Simulation summary

Within CCSD(T)//ωB97M-V, the gas-phase reaction Ag(OtBu) → Ag(OH) + Me2C=CH2 (remark: not checked against measurements; a large T1 diagnostic) is found to have an activation enthalpy at 298 K (one step) of 209.8 kJ/mol.
Within r2SCAN-D4//PBE0-D3(BJ), the gas-phase reaction MoBr5 + NH3 → MoBr4(NH2) + HBr (remark: not checked against measurements; the barrier from the reactants' complex may be much higher) is found to have an activation enthalpy at 298 K (one step, from separated reactants) of 19.2 kJ/mol.
Within ωB97M(2)//PBE0-D3(BJ), the gas-phase reaction InH2(NEt2) → InH2(NHEt) + C2H4 (remark: not checked against measurements) is found to have an activation enthalpy at 298 K (one step) of 275.8 kJ/mol.
the vapor-phase conversion of In(CH3)3 and BCl3 into In(CH3)2Cl and BCl2CH3 by exchange of ligands was studied in PW6B95-D3(BJ)//ωB97X-D3(BJ) (remark: not checked against measurements), where its activation enthalpy at 298 K (from separated reactants, singlet path) equals 16.5 kJ/mol.
the gas-phase reaction PH2(OiPr) → PH3 + Me2CO was studied in r2SCAN-D4//PBE0-D3(BJ) (remark: not checked against measurements), where its activation enthalpy at 298 K (one step) equals 285.6 kJ/mol.
Within ωB97M-V//ωB97X-D3(BJ), the vapor-phase conversion of SiH2Cl2 and Al(CH3)3 into SiH2ClCH3 and Al(CH3)2Cl by exchange of ligands (remark: not checked against measurements) is found to have an activation enthalpy at 298 K (from separated reactants, singlet path) of 56.6 kJ/mol.
the gas-phase abstraction HfCl4 + CH3 → HfCl3 + CH3Cl was studied in PW6B95-D3(BJ)//ωB97X-D3(BJ) (remark: the same calculation in ωB97M-V missed its lab check on activation energies; the saddle lies below the separated products; strong spin-orbit coupling is left out), where its activation enthalpy at 298 K (from separated reactants, doublet path) equals 107.0 kJ/mol.
the gas-phase reaction Co(iPr-amd)3 + H2O → Co(OH)(iPr-amd)2 + HiPr-amd (iPr-amd: N,N'-diisopropylacetamidinato) was studied in ωB97M-V//PBE0-D3(BJ) (remark: not checked against measurements; spin-contaminated; the products need a change of spin; the barrier from the reactants' complex may be much higher), where its activation enthalpy at 298 K (one step, from separated reactants) equals 82.7 kJ/mol, its Gibbs energy of activation at 298 K and 1 bar (one step, from separated reactants) equals 129 kJ/mol, its Gibbs energy of activation at 500 K and 1 bar (one step, from separated reactants) equals 161 kJ/mol and its Gibbs energy of activation at 700 K and 1 bar (one step, from separated reactants) equals 193 kJ/mol.
the gas-phase ligand exchange Ru(C2H5)Cp(CO)2 + SiH2Cl2 → RuHCp(CO)2 + SiHCl2CH2CH3 was studied in PBE0-D3(BJ)//ωB97X-D3(BJ) (remark: not checked against measurements; part of the path wasn't followed, so the barrier may be higher), where its activation enthalpy at 298 K (from separated reactants, singlet path) equals 160.2 kJ/mol.
the gas-phase reaction InH2(iBu) → InH + isobutane was studied in CCSD(T)//PBE0-D3(BJ) (remark: not checked against measurements), where its activation enthalpy at 298 K (one step) equals 200.5 kJ/mol.
Within ωB97M-V//ωB97X-D3(BJ), the gas-phase oxidative addition Ru(tmm)(CO)2 + HI → RuH(tmm)I(CO)2 (tmm: trimethylenemethane) (remark: this method missed its lab check on activation energies; the saddle lies below the product) is found to have an activation enthalpy at 298 K (from separated reactants, singlet path) of -52.9 kJ/mol.
Within ωB97M-V//PBE0-D3(BJ), the gas-phase reaction InH2(NHMe) → InH3 + HN=CH2 (remark: not checked against measurements) is found to have an activation enthalpy at 298 K (one step) of 142.3 kJ/mol, a Gibbs energy of activation at 298 K and 1 bar (one step) of 145 kJ/mol, a Gibbs energy of activation at 500 K and 1 bar (one step) of 147 kJ/mol and a Gibbs energy of activation at 700 K and 1 bar (one step) of 149 kJ/mol.
Within r2SCAN-D4//PBE0-D3(BJ), the gas-phase reaction SnMe3(NiPr2) → SnMe3(NHiPr) + propene (remark: not checked against measurements) is found to have an activation enthalpy at 298 K (one step) of 239.1 kJ/mol.
Within PW6B95-D3(BJ)//ωB97X-D3(BJ), the vapor-phase conversion of ZrCl4 and SiH2I2 into ZrCl3I and SiH2ClI by exchange of ligands (remark: not checked against measurements) is found to have an activation enthalpy at 298 K (from separated reactants, singlet path) of 68.3 kJ/mol.
the gas-phase reaction Zr(OMe)3(OiPr) → Zr(OH)(OMe)3 + propene was studied in ωB97M(2)//PBE0-D3(BJ) (remark: not checked against measurements), where its activation enthalpy at 298 K (one step) equals 266.8 kJ/mol.
Within ωB97M(2)//PBE0-D3(BJ), the gas-phase reaction Ru(dmpd)2 + NH3 → Ru(dmpd)(NH2) + Hdmpd (dmpd: 2,4-dimethylpentadienyl) (remark: not checked against measurements; the saddle lies below the separated products; the barrier from the reactants' complex may be much higher) is found to have an activation enthalpy at 298 K (one step, from separated reactants) of 83.3 kJ/mol.
Within RPBE//PBE0-D3(BJ), the gas-phase reaction Zn(C2H5)(acac) → ZnH(acac) + C2H4 (acac: acetylacetonate) (remark: the same calculation in ωB97M-V missed its lab check on main-group barriers) is found to have an activation enthalpy at 298 K (one step) of 194.4 kJ/mol.
the formation of MoOBr2 and CO2 from MoO2Br2 and CO by gas-phase O-atom transfer was studied in CCSD(T)//ωB97X-D3(BJ) (remark: the same calculation in ωB97M-V missed its lab check on activation energies; its basis overbinds saddles with such heavy atoms, so the barrier is probably too low), where its activation enthalpy at 298 K (from separated reactants, triplet path) equals 274.0 kJ/mol.
the gas-phase reaction Al(EtCp)Cl2 → AlHCl2 + cyclo[C(CHCH3)CHCHCHCH] was studied in optB88-vdW//PBE0-D3(BJ) (remark: the same calculation in ωB97M-V missed its lab check on main-group barriers; the saddle lies below the separated products; a bond opens before this saddle, over an unknown barrier), where its activation enthalpy at 298 K (one step) equals 146.4 kJ/mol.
the gas-phase reaction GeCl3(NHiPr) → GeHCl3 + HN=CMe2 was studied in ωB97M-V//PBE0-D3(BJ) (remark: not checked against measurements), where its activation enthalpy at 298 K (one step) equals 262.9 kJ/mol, its Gibbs energy of activation at 298 K and 1 bar (one step) equals 265 kJ/mol, its Gibbs energy of activation at 500 K and 1 bar (one step) equals 267 kJ/mol and its Gibbs energy of activation at 700 K and 1 bar (one step) equals 268 kJ/mol.
the gas-phase reaction C6H5NH2 + cyclo[OSiH2OSiH2OSiH2OSiH2] → C6H5NHSiH2OSiH2OSiH2OSiH2OH (second reactant: a molecular model of a siloxane ring of four Si; surface modeled: silica) was studied in r2SCAN-D4//ωB97X-D3(BJ) (remark: not checked against measurements), where its activation enthalpy at 298 K (from separated reactants, singlet path) equals 119.4 kJ/mol.
Within ωB97M-V//ωB97X-D3(BJ), the gas-phase reaction HfCl4 + Si(OH)(NH2)3 → Hf(OSi(NH2)3)Cl3 + HCl (second reactant: a molecular model of a silanol on nitride; surface modeled: silicon nitride) (remark: not checked against measurements; the saddle lies below the separated products; another of the model's groups binds in the highest saddle, which may lie too low) is found to have an activation enthalpy at 298 K (from separated reactants, singlet path) of -55.2 kJ/mol.
Within PBE0-D3(BJ)//ωB97X-D3(BJ), the gas-phase protolysis Ni(CH2CHCH2)2 + HCOOH → Ni(CH2CHCH2)(HCOO) + CH3CHCH2 (remark: the same calculation in ωB97M-V missed its lab check on activation energies) is found to have an activation enthalpy at 298 K (from separated reactants, singlet path) of 26.2 kJ/mol.
the vapor-phase conversion of HfCl4 and SiH(CH3)3 into HfHCl3 and SiCl(CH3)3 by exchange of ligands was studied in r2SCAN-D4//ωB97X-D3(BJ) (remark: not checked against measurements), where its activation enthalpy at 298 K (from separated reactants, singlet path) equals 91.7 kJ/mol.